First-principles data

We ran HSE06 on At1 Br4 Na5 in C2/m and found that its calculated energy band gap is 3.9 eV.
We ran r2SCAN on Ni2 Pt9 Ti1 in P4/mmm and found that its zz component of the Ti electric-field-gradient tensor in its principal axis system is -0.55 ×10²¹ V/m², its ηQ(Ti) is 0.00, its size of the Ti NMR quadrupolar coupling CQ is 3.29 MHz and its highest ν_NQR(Ti) is 0.706 MHz.
We ran r2SCAN on Ag5 Pt3 in C2/m and found that its imaginary part of the interband dielectric function at 0.5 eV is 109, its imaginary part of the interband dielectric function at 0.75 eV is 58, its imaginary part of the interband dielectric function at 1 eV is 41, its imaginary part of the interband dielectric function at 1.25 eV is 29, its imaginary part of the interband dielectric function at 1.5 eV is 21 and its imaginary part of the interband dielectric function at 2 eV is 16.
When Sc1 Te3 Y2 in Immm is calculated with r2SCAN+rVV10, the unscreened Drude plasma frequency ħω_p is 4.80 eV, the minimum unscreened plasma energy over polarizations is 4.08 eV, the lowest plasmon energy is 16.17 eV, the quasi-static Q_LSPR (−ε1/ε2) at 633 nm is 0.71, the fraction of incident sunlight absorbed by an opaque specimen is 46 % and the visible light transmission (VLT) through a 10 nm film is 79 %.